First-principles data

InZn2LaMg (space group F222, no. 22), chemically ordered, F222; DFT (r2SCAN) (remark: doubtful: it includes the strain energy of another functional's geometry); energy per atom referenced to the I-4m2 atomic arrangement 12.90 meV/atom
IrYGe2 (space group Cmcm, no. 63), 3 GPa; DFT (r2SCAN); longest Y bond length in the first coordination shell 3.650 Å; relative volume variation -2.326 %